Crystal & Theory & Remark & Log10 of the forward rate constant in s⁻¹ (200 °C) & Log10 of the forward rate constant in s⁻¹ (300 °C) & Log10 of the forward rate constant in s⁻¹ (400 °C) & Log10 of the backward rate constant in s⁻¹ (300 °C, per site at unit coverages) \\
\hline
Ru(0001): cyclo[C(CH2CH3)CH2CH2CH2CH2]* → cyclo[C(CH2CH3)CH2CH2CH2CH]* + H* & harmonic transition-state theory on rev-vdW-DF2 & this method missed its lab check on barriers; the saddle is mainly another motion than the bond's breaking & 10.9 & 11.3 & 11.5 & 3.3 \\